First-principles data

crystal; case; functional; remark; result
CHCHCHCHCHCH* dissociation to CHCHCHCCHCH* + H* at the (100) surface of rhodium; -; r²SCAN+rVV10//rev-vdW-DF2; the same calculation in rev-vdW-DF2 missed its lab check; activation energy from the adsorbed reactant 0.51 eV
the reaction Mo(CH2CHCH2)Cp(CO)2* → MoCp(CO)2* + CH2CHCH2* on Mo(321) precovered with 1.8 (Cp) per nm²; 1.67 nm² cell; RPBE//rev-vdW-DF2; "an adsorbate's ring lies on the surface, and has nearly left its metal; it may split as it lands; the barrier may be far too high, as the path may not begin at the reactant's lowest pose; DFT didn't follow the whole path"; activation energy from the adsorbed reactant 0.48 eV
reaction Ir(CH2CHCHCH2)(Cp)* → Ir(Cp)* + CH2CHCHCH2* on Ir(211) precovered with 1.6 (Cp) per nm²; 1.82 nm² surface supercell; RPBE//rev-vdW-DF2; the barrier may be too high, as the path starts above the reactants' lowest state; "activation energy from the adsorbed reactant 0.91 eV; transition-state energy referenced to the vapor-phase reactant -0.56 eV; change in apparent activation energy relative to the clean surface, both measured from the gas phase 1.13 eV"
decomposition of surface-bound H2O to surface-bound OH and H on Ru(0001) with 9.8 coadsorbed CO per nm²; 1.02 nm² surface supercell; optB88-vdW//rev-vdW-DF2; the same calculation in rev-vdW-DF2 missed its lab check on clean surfaces' barriers; "activation energy from the adsorbed reactant 1.40 eV; reverse activation energy relative to the separately adsorbed products 1.38 eV; change in apparent activation energy relative to the clean surface, both measured from the gas phase 0.09 eV"
the reaction Mo((CH3)3CN)2(N(CH3)2)2* → Mo((CH3)3CN)2(N(CH3)2)* + N(CH3)2* on Mo/Si-terminated tetragonal MoSi2(110); -; r²SCAN+rVV10//rev-vdW-DF2; "the same calculation in rev-vdW-DF2 missed its lab check; only an estimate, as no saddle converged"; "activation energy from the adsorbed reactant 0.51 eV; transition-state energy referenced to the vapor-phase reactant -2.80 eV"
fragmentation of surface-bound SiCl3N(C(CH3)(NCH(CH3)2))(CH(CH3)2) into the adsorbates N,N'-diisopropylacetamidinate and SiCl3 on the cobalt/silicon-terminated (110) face of CoSi2; iPr-amd: N,N'-diisopropylacetamidinate; RPBE//rev-vdW-DF2; "a lower, chelated state may have been missed; only an estimate, as no saddle converged; the reactant is unbound in this method, so this means little"; activation energy from the adsorbed reactant 1.71 eV
reaction AlH3(N(CH3)3)* → AlH2(N(CH3)3)* + H* on Al-terminated θ-CuAl2(001) precovered with 6.2 I per nm²; 1.46 nm² surface supercell; optB88-vdW//rev-vdW-DF2; "the same calculation in rev-vdW-DF2 missed its lab check on clean surfaces' barriers; the layer rearranges into a higher form than its reference, and a lower one may exist"; activation energy from the adsorbed reactant 0.50 eV
the reaction Ru(OH)* → RuO* + H* on Al/Ru-terminated RuAl(110); -; optB88-vdW//rev-vdW-DF2; the same calculation in rev-vdW-DF2 missed its lab check; activation energy from the adsorbed reactant 1.09 eV
decomposition of Al(CH3)2BrCl* to Al(CH3)BrCl* + CH3* on D0₂₃-structured (I4/mmm) ZrAl3(110) with Al termination; -; optB88-vdW//rev-vdW-DF2; the same calculation in rev-vdW-DF2 missed its lab check; activation energy from the adsorbed reactant 1.13 eV